GaN, Mn_{Ga}-Sn_{Ga}, charge +1, spin 2, about C1 symmetry, nucleus: Ga with 4 N at 1.94 to 1.95 Å, 3.18 Å from the atom with the most spin | DD-PBE0 on HSE06 geometries (remark: the isotropic part lacks core polarization) | isotropic ⁶⁹Ga hyperfine coupling a 17.0 MHz | axial ⁶⁹Ga hyperfine coupling b (A∥ = a + 2b) 1.27 MHz
monoclinic Ga₂O₃, Si_{Ga}-Zn_{Ga}, charge +1, spin 1/2, on the Ga site with 4 O at a mean 1.84 Å and the Ga site with 4 O at a mean 1.84 Å, about C1 symmetry, nucleus: Ga with 6 O at 1.93 to 2.07 Å, 2.03 Å from the atom with the most spin | r2SCAN on HSE06 geometries (remark: the isotropic part lacks core polarization; in a test radical the isotropic part was over 25% off the all-electron value) | isotropic ⁶⁹Ga hyperfine coupling a -48.8 MHz | axial ⁶⁹Ga hyperfine coupling b (A∥ = a + 2b) -0.46 MHz
GaAs, Ga_{As}-Si_{As}, charge 0, spin 1/2, about C1 symmetry, nucleus: Ga with 3 As at 2.43 to 2.47 Å and 1 Ga at 2.52 Å, 2.52 Å from the atom with the most spin | PBEsol on HSE06 geometries (remark: sensitive to the k-mesh; the isotropic part lacks core polarization) | isotropic ⁶⁹Ga hyperfine coupling a 166 MHz | axial ⁶⁹Ga hyperfine coupling b (A∥ = a + 2b) 34.7 MHz
GaP, Pd_{Ga}, charge 0, spin 3/2, about Td symmetry, nucleus: Ga with 4 P at 2.36 Å, 6.67 Å from the atom with the most spin, mean of 12 alike | HSE (remark: the ground state is unsure; the isotropic part lacks core polarization) | isotropic ⁶⁹Ga hyperfine coupling a -2.40 MHz | axial ⁶⁹Ga hyperfine coupling b (A∥ = a + 2b) -0.08 MHz